- Cu2MnGaSe4 [I-42m], neutral Ga vacancy, 32-atom cell: r2SCAN electronic density of states near the Fermi level (within about 0.4 eV) 0.470 states/eV per atom, spin polarization near E<sub>F</sub> 52.92 %, net spin magnetization integrated over the cell 13.01 Bohr magnetons, max. atomic spin moment m<sub>s</sub> 4.234 Bohr magnetons
- RuCu<sub>5</sub> [C2/m], (100) slab, t<sub>film</sub> = 15.4 Å: optB88-vdW workfunction 4.96 eV
- BeZnS<sub>2</sub> [I-42d]: MS0 (remark: doubtful: it includes the strain energy of another functional's geometry) heat of formation -1.02 eV/atom
- Ti<sub>3</sub>Nb [Amm2], (010) slab, t<sub>film</sub> = 9.5 Å: vdW-DF-cx (remark: doubtful: it includes the strain energy of another functional's geometry) specific surface energy 2.28 J/m²
- YLu<sub>3</sub>Cu<sub>4</sub>C<sub>4</sub> [I-42m]: PET-OMat-S (machine-learned potential) mean atomic volume 15.3 Å^3/atom
- Hf3TiP4, (11-20) film, about 7 Å thick, with Sb for the outermost P: WC workfunction 4.15 eV
- YNiP [P63/mmc]: sX-LDA electronic density of states near the Fermi level (within about 0.4 eV) 0.390 states/eV per atom
- Ta<sub>3</sub>V<sub>3</sub>Rh<sub>2</sub> [R32], neutral Rh vacancy, 32 atoms per supercell: rev-vdW-DF2 electronic density of states near the Fermi level (within about 0.4 eV) 1.008 states/eV per atom